First-principles data

Ta(NH₂)Br_ad on N-term. ε-TaN(101̄1) was studied in optB88-vdW//rev-vdW-DF2 (remark: the same calculation in rev-vdW-DF2 missed its lab check), where its E_f (vs. Ta(s), HBr(g), NH₃(g), H₂(g)) equals -3.47 eV. the CH₂C(CH₂)OH/Ni(111) adsorption system was studied in rev-vdW-DF2 (remark: this method missed its lab check), where its E_f [CH₄(g)/H₂O(g)/H₂(g) reference] equals 2.57 eV. Mo(NH₂)Cl₃* on the Mo/N-terminated β-Mo₂N(001) surface was studied in r2SCAN+rVV10//rev-vdW-DF2 (remark: the same calculation in rev-vdW-DF2 missed its lab check; may include the slab's own magnetism), where its E_f (vs. Mo(s), HCl(g), NH₃(g), H₂(g)) equals -6.69 eV. O_i defect in amorphous Ga-Zn oxide, cation ratio Ga:Zn = 2:1 (at a site where it rests at charge 0 as a peroxide ion, with O bonded to Ga at 1.85 Å, Ga at 1.97 Å, and O bonded to Zn at 2.03 Å, Ga at 2.13 Å, Fermi level at the conduction band minimum, against ½O2) was studied in DD-PBE0 (remark: a learned potential made the glass; not checked against measurements, and a related check on crystals missed; a single hole may be bound too weakly; one site in one model), where its defect formation energy E^f[X^q] for q = -1 equals 0.07 eV. RuO(CH2CHCHCH2) adsorbed on Ru(10-11) was studied in rev-vdW-DF2 (remark: this method missed its lab check), where its E_f (vs. Ru(s), CH₄(g), H₂O(g), H₂(g)) equals 2.52 eV. Within HSE06, fluorine interstitial defect in amorphous In-Ga-Zn oxide of metal composition In:Ga:Zn = 4:1:1 (at a site where it rests at charge -1 as a fluoride ion, with F bonded to In at 2.19 Å, In at 2.25 Å, Fermi level at the conduction band minimum, against ½F2) (remark: a learned potential made the glass; not checked against measurements; one site in one model; includes a lasting rearrangement of the glass) is found to have a defect formation energy E^f[X^q] for q = -1 of -2.77 eV. COH adsorbed on Ti₅Si₃(0001) exposing both Si and Ti atoms was studied in r2SCAN+rVV10//rev-vdW-DF2 (remark: the same calculation in rev-vdW-DF2 missed its lab check; run without spin, with rev-vdW-DF2's change with spin added; the program warned about an electronic state), where its E_f [CH₄(g)/H₂O(g)/H₂(g) reference] equals 0.99 eV. Within optB88-vdW//rev-vdW-DF2, the cyclo[C(O)CCHCHCHCCH₂CH₂] surface species on rhodium (211) (remark: the same calculation in rev-vdW-DF2 missed its lab check) is found to have an E_f [H₂O(g)/CH₄(g)/H₂(g) reference] of 7.23 eV.